At the DFT (PBEsol) level, Sc₂CS in I4̄2d shows a lowest ω_opt(Γ) (< 0 if imaginary) of 89.36 1/cm.
According to DFT (PBEsol), BaO (barium oxide) in P4₂/mnm has a lowest ω_opt(Γ) (< 0 if imaginary) of 28.39 1/cm.
At the hybrid DFT (HSE06) level, ZrAg₂ intermetallic in I4/mmm (keeping the YAg₂ lattice) shows a lowest ω_opt(Γ) (< 0 if imaginary) of 92.86 1/cm.
According to SevenNet-0 (machine-learned potential), PdNiAuSn in I-4m2 has a lowest ω_opt(Γ) (< 0 if imaginary) of 73.93 1/cm.